DFT results

r²SCAN run on a-In-Zn-O (cation ratio In:Zn = 1:5), O atom (bonded to 4 Zn; 2.99 Å from the defect) at an O vacancy (charge 0; the missing O was bonded to 1 In and 3 Zn; nearest metals Zn at 1.5 Å, Zn at 2.0 Å, Zn at 2.4 Å, In at 2.5 Å and Zn at 3.1 Å) (remark: not checked against measurements; a learned potential made the glass; with the core hole its sign may differ) finished: initial-state O 1s core-level binding energy shift relative to the O average in the defect-free film = -0.22 eV, initial-state O 1s core-level binding energy shift relative to the same atom in the defect-free structure = -0.15 eV
r²SCAN run on corundum (aluminum oxide), C-Cu pair (C_{O}–Cu_{i}), energetically preferred configuration in each charge state (remark: not checked against measurements) finished: relaxation volume in charge state 0 = 15.9 Å3
ωB97M-V/SMD//B3LYP-D4 run on the aqueous cleavage of the Si-O bond of Si(CF3)(OH)2-OSiH3 (a cluster model of a low-k film or a silane's monolayer) by water, 3 further explicit waters, in pure water, associative path (remark: this method missed its lab check) finished: electronic energy of INT3 (adduct) relative to the separated reactants = -22.0 kJ/mol, electronic energy change from the isolated reactants to the fourth TS (cleavage of the silicon–oxygen bond) = -17.9 kJ/mol, E_elec(PC) rel. to isolated reactants = -33.9 kJ/mol
ωB97X-D3(BJ) run on the gas-phase protolysis ScCl2I + HI → ScClI2 + HCl finished: entropy of reaction at 298 K and 1 bar = -3.8 J/(mol K), ΔZPE_rxn = 2.4 kJ/mol
r²SCAN + a Boltzmann size-effect model run on CaAg2 (space group Imma), (111) single crystal, in-plane transport perpendicular to [1-10], fully diffuse surface scattering (p = 0) (remark: not checked against measurements; its bulk resistivity comes from a calculation that missed its lab check) finished: film resistivity ρ at t = 5 nm, T = 295 K = 22.0 μΩ cm, film resistivity ρ at t = 10 nm, T = 295 K = 15.4 μΩ cm, film resistivity ρ at t = 20 nm, T = 295 K = 11.7 μΩ cm
PBEsol ΔSCF on r²SCAN+rVV10 geometries run on clean m-ZrO2(-111), O atom (bonded to C, and to Zr of the surface) of intact adsorbed EtCOOH, adsorbed at a surface density of 0.75 × 10¹⁴ per cm² (remark: its lab check passed, but had no case like this; at best metastable, as a reacted form is lower; a bond of the surface opens) finished: O 1s BE (vs. E_vac of the adsorbate-free surface, one-point calibration to experiment) = 536.28 eV, O 1s binding energy shift relative to the substrate peak = 0.94 eV
HSE06 at r²SCAN's lattice run on wurtzite GaN (space group P63mc), Cd on Ga's site next to F on N's site, charge +1, Cs symmetry, atom: the defect's F, with 3 Ga and 1 Cd as neighbours finished: Einstein frequency along the stiffest axis (all other atoms fixed) = 280 cm⁻¹
ωB97M-V with measured sublimation enthalpies run on reaction MoCp(CO)2(NO)(g) + 4 H2(g) → Mo(s) + HCN(g) + 3 CO(g) + 3 CH4(g) (remark: this method missed its lab check) finished: reaction enthalpy at 298 K = -2.98 eV
r²SCAN run on TiSi (space group Pnma), Y on Si's site finished: Y Bader charge = 0.91 e, Y site moment, m(Y) = 0 Bohr magnetons, defect relaxation volume = 15.0 Å3, minimum Y-Ti distance = 2.52 Å, minimum Y-Si distance = 2.77 Å
harmonic transition-state theory on rev-vdW-DF2 run on elementary step CH3C(O)CHC(CH2)O* + O* → CH2C(O)CHC(CH2)O* + OH* on Ir(100) (remark: this method missed its lab check on barriers) finished: common logarithm of the rate constant of the forward reaction in s⁻¹ per site, at 200 °C and unit coverages = 4.9, common logarithm of the rate constant of the forward reaction in s⁻¹ per site, at 300 °C and unit coverages = 6.4, common logarithm of the rate constant of the forward reaction in s⁻¹ per site, at 400 °C and unit coverages = 7.4, log10 of the site-normalized backward rate constant in s⁻¹ at unit coverages, 300 °C = 2.1
LAK ΔSCF on r²SCAN geometries run on amorphous In-Ga-Zn-O (In:Ga:Zn = 1:1:2), O atom (of a hydroxyl; neighbours Ga at 1.85 Å (which has 4 O), Zn at 2.20 Å (4 O), In at 2.22 Å (5 O); H at 1.015 Å; 1.01 Å from the defect) at interstitial H (charge +1; as a hydroxyl; nearest metals Ga at 2.5 Å, In at 2.7 Å, Zn at 2.7 Å, Zn at 2.7 Å and Zn at 2.9 Å) (remark: a learned potential made the glass; without the cell's charged background, about 0.2 eV higher per unit of positive charge) finished: ΔE_B(O 1s) with respect to the pristine-film O average = 1.58 eV
r²SCAN run on a-In-Ga-O (cation ratio In:Ga = 3:1), O atom (neighbours In at 2.06 Å (which has 6 O), In at 2.06 Å (5 O), In at 2.17 Å (6 O)), melt-quench model no. 8, without defects (remark: not checked against measurements; a learned potential made the glass) finished: initial-state O 1s core-level binding energy shift relative to the O average in the defect-free film = -0.54 eV
r²SCAN molecular dynamics run on rearranged form of amorphous Si3N4 with NH2 and NH, one impact of a neutral 25 eV Cl atom, incident along the normal, on a line that passes 1.12 Å from N 4.2 Å below the top and 0.41 Å from Si 5.2 Å below the top, slab at 0 K, depths below the host's highest atom, negative above it (remark: one trajectory, not a mean; a learned potential made the glass) finished: projectile nearest-neighbour distance after 33 fs = 1.93 Å, projectile nearest-neighbour distance after 39 fs = 1.65 Å, projectile nearest-neighbour distance after 45.4 fs = 1.63 Å, projectile nearest-neighbour distance after 83.6 fs = 2.42 Å, projectile nearest-neighbour distance after 241.1 fs = 2.19 Å, projectile nearest-neighbour distance after 362.5 fs = 2.09 Å
harmonic transition-state theory on rev-vdW-DF2 run on surface reaction AlH(CH3)2F_ads → AlH(CH3)2_ads + F_ads on RuAl(110), Al/Ru termination (remark: this method missed its lab check on barriers; the barrier may be too low, as DFT didn't follow the whole path) finished: log₁₀ of the forward rate constant k_f (s⁻¹) at 200 °C = 4.9, log₁₀ of the forward rate constant k_f (s⁻¹) at 300 °C = 6.4, log₁₀ of the forward rate constant k_f (s⁻¹) at 400 °C = 7.4, log10 of the site-normalized backward rate constant in s⁻¹ at unit coverages, 300 °C = 5.5
r²SCAN run on defect complex of W_Zn and H near the interface of amorphous Al2O3 on amorphous InGaZn4O7, in the amorphous InGaZn4O7, 6.9 Å away from interface 1 (remark: one site in one model; one charge is only metastable; the glass itself may hold the carrier; a lower state of another sort isn't counted; not checked against measurements) finished: (+4/+3) charge transition level above the VBM of amorphous InGaZn4O7 = 1.53 eV
HSE06 (relaxed in HSE06) run on one Cl atom replacing one O atom in a-In2O3, on the site of a host O formerly bound to In (2.05 Å), In (2.11 Å), In (2.20 Å) and In (2.23 Å) (remark: a learned potential made the glass; not checked against measurements; one site in one model) finished: Fermi level, counted upwards from the conduction band minimum, at which the ion takes two electrons and parts into a neutral O vacancy and a distant ion (charge +1) = 0.61 eV
harmonic transition-state theory on rev-vdW-DF2 run on the reaction SiFN(CH3)2* → SiN(CH3)2* + F* on Si/Ti-terminated C54-TiSi2(131) (axes a < b < c) (remark: this method missed its lab check on barriers) finished: log₁₀ of the forward rate constant k_f (s⁻¹) at 200 °C = 11.6, log₁₀ of the forward rate constant k_f (s⁻¹) at 300 °C = 11.8, log₁₀ of the forward rate constant k_f (s⁻¹) at 400 °C = 11.9, log10 of the site-normalized backward rate constant in s⁻¹ at unit coverages, 300 °C = 5.9
DD-PBE0 on HSE06 geometries run on aluminum nitride, Ti-H pair (Ti_{Al}–H_{i}), charge -1, spin 1/2, about Cs symmetry, nucleus: Ti with 1 H at 1.73 Å and 4 N at 1.99 to 2.13 Å, part of the defect and with the most spin (remark: transition-metal guests' couplings missed their lab check; the orbital term is left out, and may be large) finished: axial component of the ⁴⁷Ti hyperfine tensor, (A∥ − a_iso)/2 = -13.9 MHz
r²SCAN run on the (44-83) twin boundary in WC-type TaN (remark: not checked against measurements; a lower structure may exist) finished: reversible work of separation into plain, relaxed crystal faces = 4.00 J/m^2
PBEsol ΔSCF on r²SCAN+rVV10 geometries run on bare TiN(100) surface, surface Ti atom (bonded to H and 5 N; level with the adsorbate-free surface's top heavy atom) beside the adsorbed product of the step H2O → OH* + H* (H2O dissociates at a bond to H), adsorbed at a surface density of 0.86 × 10¹⁴ per cm² (remark: its lab check passed, but had no case like this; the product may have lower forms) finished: Ti 2p3/2 binding energy shift relative to the substrate peak = 0.11 eV
transition-state theory with Eckart tunneling on ωB97M-V//ωB97X-D3(BJ) run on gas-phase abstraction MoHCp(CO)3 + Cl → MoCp(CO)3 + HCl (remark: not checked against measurements; in ωB97M-V at 300 °C it's limited by collisions, so only an upper bound; overstated, as the saddle lies below the reactants) finished: log₁₀ of the rate coefficient in cm³ molecule⁻¹ s⁻¹ at 100 °C in the high-pressure limit = -9.4, log₁₀ of the rate coefficient in cm³ molecule⁻¹ s⁻¹ at 200 °C in the high-pressure limit = -9.4, log₁₀ of the rate coefficient in cm³ molecule⁻¹ s⁻¹ at 300 °C in the high-pressure limit = -9.3, log₁₀ of the rate coefficient in cm³ molecule⁻¹ s⁻¹ at 400 °C in the high-pressure limit = -9.3
HISS run on interstitial oxygen near the interface between amorphous SiO2 and amorphous InGaZnO4 in model 2, 1.9 Å from interface 2 in a-SiO2, bonded to 1 O for q = +1 and to 1 In + 1 Si for q = -2 (remark: one site in one model; includes a wider rearrangement of the stack; the defect moves or rebonds away from this site; not converged with the cell's size; the same calculation in HSE06 missed its lab check) finished: effective correlation energy U_eff at charge state 0 = 0.23 eV, effective correlation energy U_eff at charge state -1 = -0.63 eV
DD-RSH-CAM run on GaAl7N8 (space group Cm), Ca on the Ga site (CaGa), alloy with ordered site occupancies (remark: a lower state may be missing; this method missed its lab check on levels) finished: FWHM at room temperature of the luminescence from electron capture by a centre of charge 0 = 0.62 eV
r²SCAN on HSE06 geometries run on hafnium orthosilicate (space group I41/amd), Ti-vacancy pair (TiHf–VO), charge -1, spin 1/2, about Cs symmetry, nucleus: O with 1 Si at 1.64 Å, 1 Hf at 2.09 Å and 1 Ti at 2.21 Å, 2.21 Å from the atom with the most spin (remark: in a test radical the isotropic part was over 25% off the all-electron value) finished: isotropic ¹⁷O hyperfine constant A_iso = 3.01 MHz, anisotropic part b of the ¹⁷O hyperfine interaction (A∥ = a_iso + 2b) = -0.93 MHz